Calculated properties

compound & symmetry & case & functional & remark & specific surface energy [J m-2] & measured \\
\hline
Zn$_{2}$GeO$_{4}$ (zinc germanate) & I-42d & (110) surface, 10.1 Å slab & rigid-ion Morse (force field) & - & 1.32 & - \\
HfRuTiN$_{3}$(010) surface & Imm2 & 4.1 Å slab & rev-vdW-DF2 & doubtful: it includes the strain energy of another functional's geometry & 1.66 & - \\
Pb$_{2}$SSe(11-20) surface & R-3m & 8.5 Å slab & PBE & doubtful: it includes the strain energy of another functional's geometry & 0.25 & - \\
rock-salt InN & Fm-3m & (001) surface, 11.8 Å film & RPBE & - & 0.69 & - \\
titanium dioxide(B) & C2/m & (100) surface, 17.3 Å slab & Buckingham (force field) & - & 1.20 & TiO2 (rutile, P42/mnm): mean surface energy 2.2 J/m² (calorimetry) \\
InGaZnO$_{4}$ (IGZO) & R3m & (11-20) surface, 5.0 Å slab & PBE & - & 1.05 & - \\
RuIr(110) surface & P4/mmm & 9.5 Å slab & PET-OMat-S (machine-learned potential) & - & 3.13 & - \\
Al$_{2}$NP(100) surface & P-4m2 & 12.4 Å slab & r2SCAN & - & 0.98 & - \\
KF & Fm-3m & (110) surface, 9.4 Å film & PBEsol & - & 0.43 & - \\
InGaMgO$_{4}$(11-20) surface & R3m & 5.0 Å slab & PBEsol & - & 1.26 & - \\
anatase-type SnO2 & I41/amd & (001) surface, 20.8 Å film & LAK & doubtful: it includes the strain energy of another functional's geometry & 1.74 & - \\
WMo(001) surface & P2$_{1}$/m & 10.3 Å slab & EAM (force field) & - & 3.12 & - \\
güggenite (MgCu$_{2}$O$_{3}$) & - & (100) surface, 4.0 Å slab & PBEsol & - & 1.01 & - \\
L10 MnGa & P4/mmm & (101) surface, 6.5 Å film & PBE & - & 1.29 & - \\
NaAgO$_{2}$(100) surface & C2/m & 8.4 Å slab & PBEsol & - & 0.25 & - \\
InGa2Sb3 & Imm2 & (100) surface, 8.8 Å film & PBEsol & - & 0.50 & - \\